Computed values

We ran r2SCAN meta-GGA on hexagonal rubidium yttrium fluoride (RbY₃F₁₀) [P6₃mc] and found that its electron DOS mass m_de is 1.1 m_0, its N_C (300 K) is 2.9e+19 cm^-3, its energy separation to the next conduction band is 0.12 eV, its m*_DOS,h is 31 m_0, its hole effective density of states (Nv) at 300 K is 4.3e+21 cm^-3 and its energy separation between the two highest valence bands is 0.00 eV.
We ran r2SCAN meta-GGA on tetragonal zinc beryllium oxide (Zn₃BeO₄) [I4̄2m] and found that its electron DOS mass m_de is 0.29 m_0, its N_C (300 K) is 3.9e+18 cm^-3, its energy separation to the next conduction band is 3.90 eV, its effective hole mass is 1.7 m_0, its m*_DOS,h is 3.1 m_0 and its hole effective density of states (Nv) at 300 K is 1.4e+20 cm^-3.
When Cs2LiF3 [C2/m] is calculated with r2SCAN meta-GGA, the electron DOS mass m_de is 0.47 m_0, the N_C (300 K) is 8.1e+18 cm^-3, the energy separation to the next conduction band is 0.72 eV, the effective hole mass is 4.7 m_0, the m*_DOS,h is 8.9 m_0 and the hole effective density of states (Nv) at 300 K is 6.7e+20 cm^-3.
When triclinic CaTh(PO₄)₂ [P1̄] is calculated with r2SCAN meta-GGA, the electron DOS mass m_de is 17 m_0, the N_C (300 K) is 1.7e+21 cm^-3, the energy separation to the next conduction band is 0.00 eV, the effective hole mass is 5.2 m_0, the m*_DOS,h is 9.7 m_0 and the hole effective density of states (Nv) at 300 K is 7.6e+20 cm^-3.
We ran r2SCAN meta-GGA on Ba3Y2O5Cl2 [I4/mmm] and found that its electron DOS mass m_de is 0.65 m_0, its N_C (300 K) is 1.3e+19 cm^-3, its energy separation to the next conduction band is 0.33 eV, its effective hole mass is 1.7 m_0, its m*_DOS,h is 4.8 m_0 and its hole effective density of states (Nv) at 300 K is 2.6e+20 cm^-3.
When hexagonal tantalum sulfide (Ta₂S₃) [P6₃22] is calculated with r2SCAN meta-GGA, the electron DOS mass m_de is 1.4 m_0, the N_C (300 K) is 4.3e+19 cm^-3, the separation between the lowest conduction band and the next one of the same spin is 0.38 eV, the effective hole mass is 0.65 m_0, the m*_DOS,h is 0.80 m_0 and the hole effective density of states (Nv) at 300 K is 1.8e+19 cm^-3.
We ran r2SCAN meta-GGA on trigonal actinium scandium uranium oxide (AcScUO₆) [P3̄1c] and found that its electron DOS mass m_de is 32 m_0, its N_C (300 K) is 4.5e+21 cm^-3, its energy separation to the next conduction band is 0.00 eV, its effective hole mass is 2.5 m_0, its m*_DOS,h is 2.7 m_0 and its hole effective density of states (Nv) at 300 K is 1.1e+20 cm^-3.
We ran r2SCAN meta-GGA on Na6Be8O11 [P-1] and found that its electron DOS mass m_de is 0.59 m_0, its N_C (300 K) is 1.1e+19 cm^-3, its energy separation to the next conduction band is 2.37 eV, its effective hole mass is 4.9 m_0, its m*_DOS,h is 8.7 m_0 and its hole effective density of states (Nv) at 300 K is 6.4e+20 cm^-3.
We ran r2SCAN meta-GGA on Ba5Ir2O10 [C2221] and found that its electron DOS mass m_de is 7.7 m_0, its N_C (300 K) is 5.3e+20 cm^-3, its separation between the lowest conduction band and the next one of the same spin is 0.00 eV, its effective hole mass is 15 m_0, its m*_DOS,h is 13 m_0 and its hole effective density of states (Nv) at 300 K is 1.1e+21 cm^-3.
We ran r2SCAN meta-GGA on orthorhombic CaZrO₃ and found that its electron DOS mass m_de is 0.95 m_0, its N_C (300 K) is 2.3e+19 cm^-3, its energy separation to the next conduction band is 0.08 eV, its effective hole mass is 2.7 m_0, its m*_DOS,h is 3.9 m_0 and its hole effective density of states (Nv) at 300 K is 2e+20 cm^-3.
When monoclinic FeCrO₄F [C2/c] is calculated with r2SCAN+U, the electron DOS mass m_de is 2.8 m_0, the N_C (300 K) is 1.2e+20 cm^-3, the separation between the lowest conduction band and the next one of the same spin is 0.05 eV, the effective hole mass is 4.2 m_0, the m*_DOS,h is 6.0 m_0 and the hole effective density of states (Nv) at 300 K is 3.7e+20 cm^-3.
When orthorhombic KAgSiAs₂ [Cmme] is calculated with r2SCAN+rVV10, the electron DOS mass m_de is 1.3 m_0, the N_C (300 K) is 3.9e+19 cm^-3, the energy separation to the next conduction band is 1.11 eV, the effective hole mass is 0.27 m_0, the m*_DOS,h is 0.53 m_0 and the hole effective density of states (Nv) at 300 K is 9.6e+18 cm^-3.